According to GGA-PBE, YLuO3 (space group P3m1) (-3% biaxial strain in the (0001) plane) has an electron effective mass of 0.51 electron masses.
At the GGA-PBE level, Cs4MnAs2Cl12 (space group R-3m) (-1.5% uniaxial strain along [1-100]) shows a magnetic moment of 0.26 μB per atom.
At the GGA-PBE level, alpha-cristobalite-like CO₂ (uniaxial strain ε = +1% along [001]) shows a hole mass (harmonic mean over directions) of 1.481 m_e.
According to GGA-PBE, Sr2HfTiO6 (space group P4/mmm) (at 15 GPa) has a change in volume of -7.492 %.